Calculated properties

## unsupported (100) nanosheet comprising 8 cationic layers of t-Hf$_{0.5}$Zr$_{0.5}$O$_{2}$ (P42/nmc), indexed on a 3.6 × 3.6 × 5.2 Å cell, Hf and Zr in alternate planes, with 4 H2O taken up on each face per 37 Å² cell
r2SCAN+rVV10 results
remark: not checked against measurements
energy relative to the bulk monoclinic (P21/c) phase and free H2O at 0 K: -51.9 meV per cation
energy of the crystal that it was cut from relative to the bulk monoclinic (P21/c) phase: 94.5 meV per cation

## an isolated pair of neutral Rh and Cd atoms, lowest electronic state found, spin-unrestricted
scalar-relativistic r2SCAN results
expectation value of S² (2.4 Å apart): 1.08

## a-InGaZnO$_{4}$ cooled at a rate of 3 × 10¹² K/s, Ga atom (bonded to 4 O; 2.55 Å from the defect) at interstitial H (charge -1; as H on metal; nearest metals In at 1.8 Å, Ga at 1.9 Å, Ga at 2.5 Å, Ga at 2.8 Å and In at 3.8 Å)
LAK on r2SCAN geometries results
remark: such values missed their lab check; a learned potential made the glass; usually not the lowest form at this charge; includes a lasting rearrangement of the glass
quadrupole coupling C_Q of ⁷¹Ga: 27.3 MHz

## vacant O site near the boundary between non-crystalline HfO$_{2}$ and non-crystalline Al$_{2}$O$_{3}$, 4.2 Å into the amorphous Al2O3 from interface 2, at a site bonded to 3 Al
HISS results
remark: one site in one model; a nearby site is lower; a lower state of another sort isn't counted; a lower structure may be missing; the same calculation in HSE06 missed its lab check
effective correlation energy U (charge +1): -1.36 eV

## Σ41 (338)[1-10] symmetric tilt grain boundary in bcc W
PBEsol + Landauer transport results
remark: the same calculation in r2SCAN missed its lab check
specific resistance: 1.12 fΩ m²
mean electron reflection probability: 51.2 %
Landauer conductance per area: 0.4563 ×10¹⁵ S/m²

## IrAl (Pm-3m), free-standing 1.21 nm diameter [110] nanowire, 36 atoms per repeat, as Al18Ir18
PBEsol + non-self-consistent spin-orbit coupling on rescaled r2SCAN geometries results
remark: functionals differ widely on its moments
density of states at the Fermi level: 0.761 states/(eV atom)

## amorphous Si$_{3}$N$_{4}$ surface with 4.3 NH$_{2}$ nm⁻² and 4.3 NH nm⁻², reaction NH2* + benzotriazole → C6H4N3* + NH3, 1.16 nm² cell
HSE06-D3(BJ)//r2SCAN+rVV10 results
remark: not checked against measurements; its edge-sharing tetrahedra may be unusually reactive; one patch of a glass that a learned potential made; the slab has a lower form
reaction energy (from the separated reactants to the adsorbed products): -0.76 eV
reaction energy (from the separated reactants to the separated products): -0.23 eV
desorption energy of the gaseous product: 0.54 eV

## the reaction CH3OH* → CH3O* + H* on Ru(0001) precovered with 1.9 (EtCp) per nm², 1.59 nm² cell
rev-vdW-DF2 results
remark: not checked against measurements
reaction energy (each species adsorbed separately): -0.74 eV

## reaction Cu(hfac)2(g) + 2 [Al(N(CH3)2)3]2(g) + 4 H2(g) → CuAl2(s) + 2 Al(N(CH3)2)2(hfac)(g) + 8 HN(CH3)2(g), hfac: hexafluoroacetylacetonate
rev-vdW-DF2 results
remark: this method missed its lab check, putting depositions too far uphill
electronic reaction energy: 0.41 eV
reaction free energy with each gas at 1 bar (200 °C): -2.42 eV
reaction free energy with each gas at 1 bar (300 °C): -3.12 eV
reaction free energy with each gas at 1 bar (400 °C): -3.80 eV

## dissociation of adsorbed SiHCl$_{3}$ into SiHCl$_{2}$* and Cl* on Si-terminated Mo$_{3}$Si(110)
rev-vdW-DF2 results
remark: this method missed its lab check; DFT didn't follow the whole path
activation barrier from the adsorbed reactant: 0.01 eV
energy of the transition state relative to the gas-phase reactant: -0.48 eV

## one excess Ba atom in methyl-terminated silicate glass (SiCOH) having 2 methyl groups per 3 Si atoms, charge +1, Fermi level at mid-gap, mean over cells' lowest sites
HSE06 on r2SCAN geometries results
remark: not checked against measurements; the glass is a bond-switching model
solution energy (against a free Ba atom): -2.42 eV

## Pca2₁ HfO$_{2}$ with an uncompensated oxygen-vacancy concentration of 3.12% of the O sublattice, (001) film at 0% biaxial strain, Hf32O62 cell, uniform polarization reversal through the tetragonal structure
LDA results
remark: not checked against measurements
switching barrier: 79.4 meV per formula unit
energy of the reversed state relative to the start, with the dopants left in place: 0.0 meV per formula unit
spontaneous polarization (half the charge switched along c): 58.3 μC/cm²

## low quartz (silica), $\mathrm{B_{Si}}$–$\mathrm{F_{i}}$ complex, charge -1, spin 1/2, about C1 symmetry, nucleus: B with 3 O at 1.36 to 1.37 Å, part of the defect, 3.24 Å from the atom with the most spin
DD-PBE0 on HSE06 geometries results
isotropic ¹¹B hyperfine coupling a: -0.09 MHz
axial ¹¹B hyperfine coupling b (A∥ = a + 2b): 0.51 MHz
quadrupole coupling eQVzz/h of ¹¹B: 3.49 MHz
net spin on the atom (in its Voronoi cell): 0.000 electrons

## rutile MgF2 (P42/mnm), As on F's site
DD-RSH-CAM results
remark: the host's gap may be too wide
transition level above valence band (0/-1): 10.36 eV
transition level below conduction band (0/-1): 3.84 eV
transition level above valence band (-1/-2): 11.23 eV
transition level below conduction band (-1/-2): 2.97 eV

## single titanium atom substituted into the rhodium lattice 4.0 Å beneath the (110) face
BEEF-vdW on rescaled rev-vdW-DF2 geometries results
remark: the same calculation in rev-vdW-DF2 missed its lab check on pure metals
substitution energy (Ti taken from solid Ti, Rh returned to solid Rh): -2.54 eV
segregation energy (from the like site 5.2 Å deep, negative if this site is favored): -0.08 eV

## gas-phase reaction WCl2(OH)4 → WCl2(OH)3 + OH
ωB97M-V//PBE0-D3(BJ) results
remark: not checked against measurements
bond dissociation enthalpy at 298 K: 292.0 kJ/mol
Gibbs energy of reaction at 298 K and 1 bar: 243 kJ/mol
Gibbs energy of reaction at 500 K and 1 bar: 211 kJ/mol
Gibbs energy of reaction at 700 K and 1 bar: 179 kJ/mol